First-principles data

Within r2SCAN with semicore states, a Ga atom (bonded to 4 O at 1.83 to 1.88 Å) in amorphous InGaZnO4 of low density (5.24 g/cm³) (defect-free, quenched sample 5) (remark: such values missed their lab check; a learned potential made the glass) is found to have a ⁷¹Ga NMR quadrupolar coupling parameter C_Q of -23.8 MHz.